{"compound": "P substituting for Ni at the Σ5 (310)[001] symmetric tilt grain boundary in fluorite NiSi2", "system": "substituting for Ni 0.9 Å from the boundary plane, one solute atom per 0.92 nm²", "method": "r2SCAN", "remark": "not checked against measurements", "solute binding energy relative to a substitutional site in bulk NiSi2, negative if bound [eV]": -0.85}
{"compound": "As substituting for Si at the coincidence interface of Si-terminated NiSi2(111) with N-terminated TiN(111)", "system": "one solute atom per 0.88 nm², matched at 7:12 surface cells, rotated by 10.9°, TiN strained by -2.8% and -2.8%", "method": "PBEsol", "remark": "not checked against measurements; an idealized interface, with no sites tried inside the TiN", "min E_seg vs. substitutional solute in bulk NiSi2 (E_seg < 0: segregation favored) [eV]": -0.43}